{"formula": "Pd3W", "sg": "I4/mmm, no. 139", "xc": "r²SCAN", "resistivity from phonons at 300 K (in the basal plane) [μΩ cm]": 13.22, "resistivity from phonons at 300 K (along c) [μΩ cm]": 46.23, "electron-phonon coupling constant λ": 0.352, "electrons' mean free path at 300 K [nm]": 6.771}
{"formula": "Zn3AuCdRh", "sg": "I4/mmm, no. 139", "xc": "vdW-DF-C09", "remark": "doubtful: it includes the strain energy of another functional's geometry", "energy of mixing from RhAu2Zn3 and RhCd2Zn3 in the P4/mmm structure [meV/atom]": -22.61}
{"formula": "SiGeO4", "sg": "I-4m2", "xc": "GGA-PBEsol", "volume [Å³ per atom]": 10}
{"formula": "MgZnS2", "sg": "P-4m2", "xc": "WC", "remark": "doubtful: it includes the strain energy of another functional's geometry", "energy relative to the R3m structure [meV/atom]": -4.04}
{"formula": "GaAlAsBi", "sg": "P3m1, no. 156", "xc": "r²SCAN", "density [g/cm³]": 5.829, "mean distance to the nearest neighbour [Å]": 2.540, "lattice constant a [Å]": 4.227, "lattice constant c [Å]": 7.008, "mean distance from the Bi site to its 4 nearest neighbours [Å]": 2.685}
{"formula": "Cu3AgNi", "sg": "R3m, no. 160", "xc": "HSE", "net moment [μB per atom]": 0.2}
{"formula": "V3Nb2HfN6", "sg": "P312, no. 149", "xc": "HSE", "remark": "doubtful", "calculated band gap [eV]": 0.0}
{"formula": "ScYLa2O6", "sg": "P-6m2, no. 187", "xc": "r²SCAN", "mean electron mass [electron masses]": 0.56}
{"formula": "ZrHfS3Te", "sg": "P3m1, no. 156", "xc": "rVV10", "lowest optical phonon at the zone centre (negative if imaginary) [cm⁻¹]": 25.20}
{"formula": "In4Cu2SbAsTe4", "sg": "C222, no. 21", "xc": "GGA-PBEsol", "bulk modulus [GPa]": 50}
{"formula": "Ir3TaTi4", "sg": "I4/mmm, no. 139", "xc": "PET-OMat-S (machine-learned potential)", "bulk modulus [GPa]": 199}
{"formula": "Rb2PoI6", "sg": "I4/m, no. 87", "xc": "LDA", "volume [Å³ per atom]": 41}